First-principles data

PBEsol run on ScGa2Al3N6 (C2/m) finished: Sc–neighbour distance averaged over the 6 closest atoms = 2.171 Å, Ga–neighbour distance averaged over the 6 closest atoms = 2.120 Å